Calculated properties

1. gas-phase reaction Ta(OMe)5 + H2 → TaH(OMe)4 + MeOH: transition-state theory on r²SCAN-D4//PBE0-D3(BJ) (remark: not checked against measurements; the saddle lies below the separated products) log10(k′/s⁻¹), with k′ the pseudo-first-order rate constant at 100 Pa co-reactant and 200 °C -7.7, log10(k′/s⁻¹), with k′ the pseudo-first-order rate constant at 100 Pa co-reactant and 300 °C -5.8, log10(k′/s⁻¹), with k′ the pseudo-first-order rate constant at 100 Pa co-reactant and 400 °C -4.4
2. gas-phase reaction InCp + HF → InF + CpH: transition-state theory on PBE0-D3(BJ) (remark: not checked against measurements; the saddle lies below the separated products; the barrier from the reactants' complex may be much higher) log10(k′/s⁻¹), with k′ the pseudo-first-order rate constant at 100 Pa co-reactant and 200 °C 1.8, log10(k′/s⁻¹), with k′ the pseudo-first-order rate constant at 100 Pa co-reactant and 300 °C 2.1, log10(k′/s⁻¹), with k′ the pseudo-first-order rate constant at 100 Pa co-reactant and 400 °C 2.3
3. gas-phase reaction InI3 + H2S → InI2(SH) + HI: transition-state theory on PBE0-D3(BJ) (remark: not checked against measurements; the saddle lies below the separated products; the barrier from the reactants' complex may be much higher) log10(k′/s⁻¹), with k′ the pseudo-first-order rate constant at 100 Pa co-reactant and 200 °C 0.0, log10(k′/s⁻¹), with k′ the pseudo-first-order rate constant at 100 Pa co-reactant and 300 °C 0.5, log10(k′/s⁻¹), with k′ the pseudo-first-order rate constant at 100 Pa co-reactant and 400 °C 0.8
4. gas-phase reaction Zr(NEtMe)4 + H2S → Zr(NEtMe)3(SH) + HNEtMe: transition-state theory on ωB97M-V//PBE0-D3(BJ) (remark: not checked against measurements; the barrier from the reactants' complex may be much higher) log10(k′/s⁻¹), with k′ the pseudo-first-order rate constant at 100 Pa co-reactant and 200 °C 0.7, log10(k′/s⁻¹), with k′ the pseudo-first-order rate constant at 100 Pa co-reactant and 300 °C 0.9, log10(k′/s⁻¹), with k′ the pseudo-first-order rate constant at 100 Pa co-reactant and 400 °C 1.0
5. gas-phase reaction Si(NEt2)4 + H2S → Si(NEt2)3(SH) + HNEt2: transition-state theory on r²SCAN-D4//PBE0-D3(BJ) (remark: not checked against measurements; the barrier from the reactants' complex may be much higher) log10(k′/s⁻¹), with k′ the pseudo-first-order rate constant at 100 Pa co-reactant and 200 °C -18.2, log10(k′/s⁻¹), with k′ the pseudo-first-order rate constant at 100 Pa co-reactant and 300 °C -14.8, log10(k′/s⁻¹), with k′ the pseudo-first-order rate constant at 100 Pa co-reactant and 400 °C -12.3
6. gas-phase reaction RuF3 + NH3 → RuF2(NH2) + HF: transition-state theory on r²SCAN-D4//PBE0-D3(BJ) (remark: not checked against measurements; the saddle lies below the separated products; a ground state's spin is unsure; the reactants first form a complex; the products need a change of spin; the barrier from the reactants' complex may be much higher) log10(k′/s⁻¹), with k′ the pseudo-first-order rate constant at 100 Pa co-reactant and 300 °C 6.9, log10(k′/s⁻¹), with k′ the pseudo-first-order rate constant at 100 Pa co-reactant and 400 °C 6.3
7. gas-phase reaction MoI3 + SiH4 → MoHI2 + SiH3I: transition-state theory on CCSD(T)//PBE0-D3(BJ) (remark: not checked against measurements; the saddle lies below the separated products; oxidative addition wasn't searched) log10(k′/s⁻¹), with k′ the pseudo-first-order rate constant at 100 Pa co-reactant and 200 °C -2.9, log10(k′/s⁻¹), with k′ the pseudo-first-order rate constant at 100 Pa co-reactant and 300 °C -1.9, log10(k′/s⁻¹), with k′ the pseudo-first-order rate constant at 100 Pa co-reactant and 400 °C -1.2
8. gas-phase reaction Rh(Me-amd)(CO)2 + NH3 → Rh(NH2)(CO)2 + HMe-amd, Me-amd: N,N'-dimethylacetamidinato: transition-state theory on ωB97M-V//PBE0-D3(BJ) (remark: not checked against measurements; the saddle lies below the separated products; the reactants first form a complex; the barrier from the reactants' complex may be much higher) log10(k′/s⁻¹), with k′ the pseudo-first-order rate constant at 100 Pa co-reactant and 200 °C -6.0, log10(k′/s⁻¹), with k′ the pseudo-first-order rate constant at 100 Pa co-reactant and 300 °C -3.4, log10(k′/s⁻¹), with k′ the pseudo-first-order rate constant at 100 Pa co-reactant and 400 °C -1.5
9. the gas-phase reaction SiMe3(OEt) + NH3 → SiMe2(NH2)(OEt) + CH4: transition-state theory on ωB97M-V//PBE0-D3(BJ) (remark: not checked against measurements; the barrier from the reactants' complex may be much higher) log10(k′/s⁻¹), with k′ the pseudo-first-order rate constant at 100 Pa co-reactant and 200 °C -19.5, log10(k′/s⁻¹), with k′ the pseudo-first-order rate constant at 100 Pa co-reactant and 300 °C -15.7, log10(k′/s⁻¹), with k′ the pseudo-first-order rate constant at 100 Pa co-reactant and 400 °C -13.0
10. gas-phase reaction AsH2(tBu) + NH3 → AsH(tBu)(NH2) + H2: transition-state theory on PBE0-D3(BJ) (remark: not checked against measurements; the barrier from the reactants' complex may be much higher) log10(k′/s⁻¹), with k′ the pseudo-first-order rate constant at 100 Pa co-reactant and 200 °C -21.6, log10(k′/s⁻¹), with k′ the pseudo-first-order rate constant at 100 Pa co-reactant and 300 °C -17.5, log10(k′/s⁻¹), with k′ the pseudo-first-order rate constant at 100 Pa co-reactant and 400 °C -14.5
11. gas-phase reaction Rh(allyl)(CO)2 + NH3 → Rh(NH2)(CO)2 + propene: transition-state theory on ωB97M(2)//PBE0-D3(BJ) (remark: not checked against measurements; the saddle lies below the separated products; the barrier from the reactants' complex may be much higher) log10(k′/s⁻¹), with k′ the pseudo-first-order rate constant at 100 Pa co-reactant and 200 °C -7.2, log10(k′/s⁻¹), with k′ the pseudo-first-order rate constant at 100 Pa co-reactant and 300 °C -5.5, log10(k′/s⁻¹), with k′ the pseudo-first-order rate constant at 100 Pa co-reactant and 400 °C -4.3
12. the gas-phase reaction SiH2Cl2 + NH3 → SiH2Cl(NH2) + HCl: transition-state theory on ωB97M-V//PBE0-D3(BJ) (remark: not checked against measurements; the barrier from the reactants' complex may be much higher) log10(k′/s⁻¹), with k′ the pseudo-first-order rate constant at 100 Pa co-reactant and 200 °C -2.2, log10(k′/s⁻¹), with k′ the pseudo-first-order rate constant at 100 Pa co-reactant and 300 °C -1.4, log10(k′/s⁻¹), with k′ the pseudo-first-order rate constant at 100 Pa co-reactant and 400 °C -0.8
13. gas-phase reaction TiEt4 + H2S → TiEt3(SH) + C2H6: transition-state theory on r²SCAN-D4//PBE0-D3(BJ) (remark: not checked against measurements; the barrier from the reactants' complex may be much higher) log10(k′/s⁻¹), with k′ the pseudo-first-order rate constant at 100 Pa co-reactant and 200 °C -0.8, log10(k′/s⁻¹), with k′ the pseudo-first-order rate constant at 100 Pa co-reactant and 300 °C -0.4, log10(k′/s⁻¹), with k′ the pseudo-first-order rate constant at 100 Pa co-reactant and 400 °C -0.2
14. gas-phase reaction Ru(EtCp)Et(CO)2 + NH3 → Ru(EtCp)(NH2)(CO)2 + C2H6: transition-state theory on PBE0-D3(BJ) (remark: not checked against measurements; the barrier from the reactants' complex may be much higher) log10(k′/s⁻¹), with k′ the pseudo-first-order rate constant at 100 Pa co-reactant and 200 °C -22.0, log10(k′/s⁻¹), with k′ the pseudo-first-order rate constant at 100 Pa co-reactant and 300 °C -17.7, log10(k′/s⁻¹), with k′ the pseudo-first-order rate constant at 100 Pa co-reactant and 400 °C -14.6
15. the gas-phase reaction Ta(NtBu)(NEtMe)3 + HF → Ta(NtBu)F(NEtMe)2 + HNEtMe: transition-state theory on ωB97M-V//PBE0-D3(BJ) (remark: not checked against measurements; the reactants first form a complex; the barrier from the reactants' complex may be much higher) log10(k′/s⁻¹), with k′ the pseudo-first-order rate constant at 100 Pa co-reactant and 200 °C 5.5, log10(k′/s⁻¹), with k′ the pseudo-first-order rate constant at 100 Pa co-reactant and 300 °C 4.9, log10(k′/s⁻¹), with k′ the pseudo-first-order rate constant at 100 Pa co-reactant and 400 °C 4.5
16. gas-phase reaction SiHCl3 + NH3 → SiCl3(NH2) + H2: transition-state theory on ωB97M(2)//PBE0-D3(BJ) (remark: not checked against measurements; the barrier from the reactants' complex may be much higher) log10(k′/s⁻¹), with k′ the pseudo-first-order rate constant at 100 Pa co-reactant and 200 °C -15.3, log10(k′/s⁻¹), with k′ the pseudo-first-order rate constant at 100 Pa co-reactant and 300 °C -12.2, log10(k′/s⁻¹), with k′ the pseudo-first-order rate constant at 100 Pa co-reactant and 400 °C -9.9
17. gas-phase reaction Ca(Me-amd)2 + H2O → Ca(OH)(Me-amd) + HMe-amd, Me-amd: N,N'-dimethylacetamidinato: transition-state theory on PBE0-D3(BJ) (remark: not checked against measurements; the saddle lies below the separated products; the reactants first form a complex; the barrier from the reactants' complex may be much higher) log10(k′/s⁻¹), with k′ the pseudo-first-order rate constant at 100 Pa co-reactant and 200 °C 4.8, log10(k′/s⁻¹), with k′ the pseudo-first-order rate constant at 100 Pa co-reactant and 300 °C 5.5, log10(k′/s⁻¹), with k′ the pseudo-first-order rate constant at 100 Pa co-reactant and 400 °C 6.0
18. gas-phase reaction Ru(acac)3 + H2O → Ru(OH)(acac)2 + Hacac, acac: acetylacetonato: transition-state theory on r²SCAN-D4//PBE0-D3(BJ) (remark: not checked against measurements; the saddle lies below the separated products; the barrier from the reactants' complex may be much higher) log10(k′/s⁻¹), with k′ the pseudo-first-order rate constant at 100 Pa co-reactant and 200 °C -7.5, log10(k′/s⁻¹), with k′ the pseudo-first-order rate constant at 100 Pa co-reactant and 300 °C -5.8, log10(k′/s⁻¹), with k′ the pseudo-first-order rate constant at 100 Pa co-reactant and 400 °C -4.6
19. the gas-phase reaction Ir(C5Me5)(C2H4)2 + NH3 → Ir(NH2)(C2H4)2 + C5Me5H: transition-state theory on r²SCAN-D4//ωB97M-V (remark: not checked against measurements; the saddle lies below the separated products; the barrier from the reactants' complex may be much higher) log10(k′/s⁻¹), with k′ the pseudo-first-order rate constant at 100 Pa co-reactant and 200 °C -17.3, log10(k′/s⁻¹), with k′ the pseudo-first-order rate constant at 100 Pa co-reactant and 300 °C -14.0, log10(k′/s⁻¹), with k′ the pseudo-first-order rate constant at 100 Pa co-reactant and 400 °C -11.7
20. gas-phase reaction B(OMe)3 + H2O → B(OH)(OMe)2 + MeOH: transition-state theory on ωB97M-V//PBE0-D3(BJ) (remark: not checked against measurements; the barrier from the reactants' complex may be much higher) log10(k′/s⁻¹), with k′ the pseudo-first-order rate constant at 100 Pa co-reactant and 200 °C -7.7, log10(k′/s⁻¹), with k′ the pseudo-first-order rate constant at 100 Pa co-reactant and 300 °C -5.9, log10(k′/s⁻¹), with k′ the pseudo-first-order rate constant at 100 Pa co-reactant and 400 °C -4.6
21. gas-phase reaction AlMe2(OiPr) + NH3 → AlMe2(NH2) + iPrOH: transition-state theory on r²SCAN-D4//PBE0-D3(BJ) (remark: not checked against measurements; the saddle lies below the separated products; the reactants first form a complex; the barrier from the reactants' complex may be much higher) log10(k′/s⁻¹), with k′ the pseudo-first-order rate constant at 100 Pa co-reactant and 200 °C 3.0, log10(k′/s⁻¹), with k′ the pseudo-first-order rate constant at 100 Pa co-reactant and 300 °C 3.9, log10(k′/s⁻¹), with k′ the pseudo-first-order rate constant at 100 Pa co-reactant and 400 °C 4.6
22. gas-phase reaction SnI4 + HF → SnFI3 + HI: transition-state theory on ωB97M-V//PBE0-D3(BJ) (remark: not checked against measurements; the barrier from the reactants' complex may be much higher) log10(k′/s⁻¹), with k′ the pseudo-first-order rate constant at 100 Pa co-reactant and 200 °C -6.3, log10(k′/s⁻¹), with k′ the pseudo-first-order rate constant at 100 Pa co-reactant and 300 °C -4.6, log10(k′/s⁻¹), with k′ the pseudo-first-order rate constant at 100 Pa co-reactant and 400 °C -3.4
23. gas-phase reaction Ga(OMe)3 + NH3 → Ga(NH2)(OMe)2 + MeOH: transition-state theory on PBE0-D3(BJ) (remark: not checked against measurements; the saddle lies below the separated products; the reactants first form a complex; the barrier from the reactants' complex may be much higher) log10(k′/s⁻¹), with k′ the pseudo-first-order rate constant at 100 Pa co-reactant and 200 °C 5.7, log10(k′/s⁻¹), with k′ the pseudo-first-order rate constant at 100 Pa co-reactant and 300 °C 5.2, log10(k′/s⁻¹), with k′ the pseudo-first-order rate constant at 100 Pa co-reactant and 400 °C 4.8
24. gas-phase reaction ZrCp(NMe2)3 + HF → ZrF(NMe2)3 + CpH: transition-state theory on CCSD(T)//PBE0-D3(BJ) (remark: not checked against measurements; the barrier from the reactants' complex may be much higher) log10(k′/s⁻¹), with k′ the pseudo-first-order rate constant at 100 Pa co-reactant and 200 °C -2.4, log10(k′/s⁻¹), with k′ the pseudo-first-order rate constant at 100 Pa co-reactant and 300 °C -1.5, log10(k′/s⁻¹), with k′ the pseudo-first-order rate constant at 100 Pa co-reactant and 400 °C -0.9
25. gas-phase reaction Al(NEt2)3 + H2O → Al(NEt2)2(OH) + HNEt2: transition-state theory on r²SCAN-D4//PBE0-D3(BJ) (remark: not checked against measurements; the saddle lies below the separated products; the reactants first form a complex; the barrier from the reactants' complex may be much higher) log10(k′/s⁻¹), with k′ the pseudo-first-order rate constant at 100 Pa co-reactant and 400 °C 6.6
26. gas-phase reaction Cu(dmap) + H2O → Cu(OH) + Hdmap, dmap: 1-dimethylamino-2-propoxo: transition-state theory on r²SCAN-D4//PBE0-D3(BJ) (remark: not checked against measurements; the saddle lies below the separated products; the reactants first form a complex; the barrier from the reactants' complex may be much higher) log10(k′/s⁻¹), with k′ the pseudo-first-order rate constant at 100 Pa co-reactant and 200 °C 2.7, log10(k′/s⁻¹), with k′ the pseudo-first-order rate constant at 100 Pa co-reactant and 300 °C 3.6, log10(k′/s⁻¹), with k′ the pseudo-first-order rate constant at 100 Pa co-reactant and 400 °C 4.2
27. the gas-phase reaction NiCl2 + SiH4 → NiHCl + SiH3Cl: transition-state theory on r²SCAN-D4//PBE0-D3(BJ) (remark: not checked against measurements; the saddle lies below the separated products; the program warned about an electronic state; oxidative addition wasn't searched) log10(k′/s⁻¹), with k′ the pseudo-first-order rate constant at 100 Pa co-reactant and 200 °C -0.7, log10(k′/s⁻¹), with k′ the pseudo-first-order rate constant at 100 Pa co-reactant and 300 °C 0.2, log10(k′/s⁻¹), with k′ the pseudo-first-order rate constant at 100 Pa co-reactant and 400 °C 0.9
28. gas-phase reaction AlMe3 + H2O → AlMe2(OH) + CH4: transition-state theory on ωB97M-V//PBE0-D3(BJ) (remark: not checked against measurements; the reactants first form a complex; the barrier from the reactants' complex may be much higher) log10(k′/s⁻¹), with k′ the pseudo-first-order rate constant at 100 Pa co-reactant and 200 °C 3.6, log10(k′/s⁻¹), with k′ the pseudo-first-order rate constant at 100 Pa co-reactant and 300 °C 3.4, log10(k′/s⁻¹), with k′ the pseudo-first-order rate constant at 100 Pa co-reactant and 400 °C 3.4
29. gas-phase reaction MoCl4(PMe3)2 + SiH4 → MoHCl3(PMe3)2 + SiH3Cl: transition-state theory on ωB97M-V//PBE0-D3(BJ) (remark: not checked against measurements; oxidative addition wasn't searched) log10(k′/s⁻¹), with k′ the pseudo-first-order rate constant at 100 Pa co-reactant and 200 °C -14.5, log10(k′/s⁻¹), with k′ the pseudo-first-order rate constant at 100 Pa co-reactant and 300 °C -11.8, log10(k′/s⁻¹), with k′ the pseudo-first-order rate constant at 100 Pa co-reactant and 400 °C -9.8
30. the gas-phase reaction Ir(EtCp)(cod) + NH3 → Ir(NH2)(cod) + EtCpH, cod: 1,5-cyclooctadiene: transition-state theory on ωB97M(2)//ωB97M-V (remark: not checked against measurements; the saddle lies below the separated products; a species has a lower, rearranged form; the barrier from the reactants' complex may be much higher) log10(k′/s⁻¹), with k′ the pseudo-first-order rate constant at 100 Pa co-reactant and 200 °C -18.7, log10(k′/s⁻¹), with k′ the pseudo-first-order rate constant at 100 Pa co-reactant and 300 °C -13.7, log10(k′/s⁻¹), with k′ the pseudo-first-order rate constant at 100 Pa co-reactant and 400 °C -10.2
31. gas-phase reaction CdMe2 + NH3 → CdMe(NH2) + CH4: transition-state theory on ωB97M(2)//PBE0-D3(BJ) (remark: not checked against measurements; a structure keeps a stray imaginary mode; the barrier from the reactants' complex may be much higher) log10(k′/s⁻¹), with k′ the pseudo-first-order rate constant at 100 Pa co-reactant and 200 °C -10.2, log10(k′/s⁻¹), with k′ the pseudo-first-order rate constant at 100 Pa co-reactant and 300 °C -7.7, log10(k′/s⁻¹), with k′ the pseudo-first-order rate constant at 100 Pa co-reactant and 400 °C -6.0
32. gas-phase reaction Cu(acac)2 + HF → CuF(acac) + Hacac, acac: acetylacetonato: transition-state theory on ωB97M(2)//PBE0-D3(BJ) (remark: not checked against measurements; the saddle lies below the separated products; the barrier from the reactants' complex may be much higher) log10(k′/s⁻¹), with k′ the pseudo-first-order rate constant at 100 Pa co-reactant and 200 °C 0.7, log10(k′/s⁻¹), with k′ the pseudo-first-order rate constant at 100 Pa co-reactant and 300 °C 1.1, log10(k′/s⁻¹), with k′ the pseudo-first-order rate constant at 100 Pa co-reactant and 400 °C 1.4